DFT results

| crystal | space group | method | remark | result |
|---|---|---|---|---|
| ZnCl2 | Pna21 | r2SCAN+rVV10 | - | Zn-site V_zz -0.42 ×10²¹ V/m²; asymmetry parameter of the electric field gradient at Zn 0.68; magnitude of the Zn quadrupole coupling constant 1.23 MHz; highest nuclear quadrupole resonance frequency of zinc 0.342 MHz |
| Zr2CoZn3 | R-3m | DFT (r2SCAN) | - | ε_2^inter(3 eV) 13; ε_2^inter(5 eV) 6.5 |
| PdSbAs | P2_13 | DFT (r2SCAN) | - | bulk elastic modulus 108 GPa |
| NiRh2Se2 | Ibam | DFT (r2SCAN) | - | C_abs/V of a small sphere in water (400–700 nm) 13 μm²/μm³; C_abs/V of a small sphere in water (700–1350 nm) 3.7 μm²/μm³ |
| In3SbTe6 | P2_1/m | r2SCAN+rVV10 | - | convex hull distance ΔE_hull 62 meV atom⁻¹; cohesive energy E_c 2.86 eV/atom; calculated density 6.28 g/cc; formation energy with SOC -0.281 eV/atom |
| Cu2Mg3(AsO4)3 | C2/c | r2SCAN+U | - | O 2p orbital occupancy per atom 5.1; DOS-weighted average of E − E_VBM over occupied O 2p states -3.98 eV |
| La2Sc2Si2O | I4/mmm | DFT (r2SCAN) | - | L* (CIELAB colour) 71; CIELAB red-green coordinate a* 2; b* value 2; chroma C* 3 |
| BaSr3Sb3 | P2_13 | r2SCAN+rVV10 | - | Ba-site V_zz -5.40 ×10²¹ V/m²; asymmetry parameter of the electric field gradient at Ba 0.00; magnitude of the Ba quadrupole coupling constant 30.8 MHz; highest nuclear quadrupole resonance frequency of barium 15.4 MHz; Sb-site V_zz 4.75 ×10²¹ V/m²; asymmetry parameter of the electric field gradient at Sb 0.51 |
| MgFe2SnO6 | R3 | hybrid DFT (HSE06) | - | calculated lowest direct bandgap 3.82 eV; calculated band gap in the presence of spin-orbit coupling 3.76 eV |
| CuInSeS | Cc | DFT (r2SCAN) | - | Cu-site V_zz 1.78 ×10²¹ V/m²; asymmetry parameter of the electric field gradient at Cu 0.98; magnitude of the Cu quadrupole coupling constant 9.45 MHz; highest nuclear quadrupole resonance frequency of copper 5.43 MHz; In-site V_zz 0.62 ×10²¹ V/m²; asymmetry parameter of the electric field gradient at In 0.37 |
| RaSn5Br12 | C2/m | r2SCAN+rVV10 | - | average Ra Bader charge 1.59 e; average Sn Bader charge 1.19 e; average Br Bader charge -0.63 e |
| C9H10BF4NO2 | P-1 | r2SCAN+rVV10 | - | effective mass of holes in the [101] direction 2.3 m_0; m_h* at 19° from [10−1] 9.7 m_0 |
| Bi2CoRuO8 | Cmmm | r2SCAN+U | - | elastic tensor component C11 322 GPa; elastic tensor component C12 9.0 GPa; elastic tensor component C13 154 GPa; elastic tensor component C22 315 GPa; elastic tensor component C23 79.9 GPa; elastic tensor component C33 330 GPa |
| CsWOBr4 | C2 | r2SCAN+U+rVV10 shifted to the HSE06 gap | - | refractive index in the long-wavelength limit 2.12; electronic part of the relative permittivity (ε_el) 4.48; real part of the complex refractive index at 589 nm 2.30; long-wavelength birefringence 0.132; refractive-index anisotropy at 589 nm 0.207; lowest photon energy with direct absorption coefficient α_dir ≥ 1 μm⁻¹ 2.41 eV |
| Ta3AuN | Cmcm | DFT (r2SCAN) | - | C_abs/V of a small sphere in water (400–700 nm) 12 μm²/μm³; C_abs/V of a small sphere in water (700–1350 nm) 4.3 μm²/μm³ |
| K2RaMnV2O8 | P-3m1 | hybrid DFT (HSE06) | - | calculated band-gap energy 4.05 eV |
| VI2·2H2O | P-1 | r2SCAN+U+rVV10 | - | splitting between the top valence band and the next same-spin band 0.21 eV |
| Ca6TaO8 | Fm-3m | DFT (r2SCAN) | - | 450 nm reflectance 8 %; 550 nm reflectance 5 %; 633 nm reflectance 3 %; 650 nm reflectance 2 % |
| LuFe6Ge6 | P6/mmm | DFT (r2SCAN) | - | average Bader volume of Lu 13.6 Å3; average Bader volume of Fe 11.6 Å3; average Bader volume of Ge 16.6 Å3 |
| Cs3Tl2Br5Cl2 | I4/mmm | r2SCAN+rVV10 | - | average Bader volume of Cs 41.6 Å3; average Bader volume of Tl 22.4 Å3; average Bader volume of Br 38.7 Å3; average Bader volume of Cl 40.4 Å3 |
| CuZnGa4 | I4/mcm | DFT (r2SCAN) | metallic, and in good metals electrons carry most of the heat | ratio of bulk modulus to shear modulus 1.94; longitudinal wave speed c_L 4.42 km s⁻¹; transverse elastic wave velocity v_t 2.44 km s⁻¹; average speed of sound 2.72 km s⁻¹; θ_D 321 K; amorphous limit of the lattice thermal conductivity 0.82 W/m·K |
| ScTiAu4Al2 | P4/mmm | DFT (r2SCAN) | - | closest Au–Al contact distance 2.77 Å; closest Ti–Au contact distance 2.77 Å; closest Sc–Au contact distance 2.84 Å |
| LaMg3Rh | P2_1/m | DFT (r2SCAN) | - | ε_2^inter(0.5 eV) 83; ε_2^inter(0.75 eV) 65; ε_2^inter(1 eV) 55; ε_2^inter(1.25 eV) 38; ε_2^inter(1.5 eV) 25; ε_2^inter(2 eV) 17 |
| PdS2O7 | P2_1/c | r2SCAN shifted to the HSE06 gap | - | lowest photon energy with direct absorption coefficient α_dir ≥ 1 μm⁻¹ 3.08 eV; calculated absorption onset energy minus bandgap 0.06 eV; lowest photon energy with direct absorption coefficient α_dir ≥ 10 μm⁻¹ 3.79 eV; coefficient of direct absorption for 589 nm light 0.00 per μm; ideal solar conversion efficiency of a 0.5 micron thick PV cell without phonon-assisted absorption 2.6 % |